Calculations on BiCl2CuS (space group Cmcm, #63) with r2SCAN+D4 yield a heat of formation of -0.8 eV per atom. Calculations on CsMgAuSe2 (space group Cmme) with DFT (r2SCAN) yield a heat of formation of -1.1 eV per atom. With DFT (r2SCAN), we obtain for H2Mn2Pd (space group I4/mmm, #139) a heat of formation of -0.2 eV per atom. With DFT (r2SCAN), we obtain for CeScMn4 (space group I-4m2) a heat of formation of 0.0 eV per atom.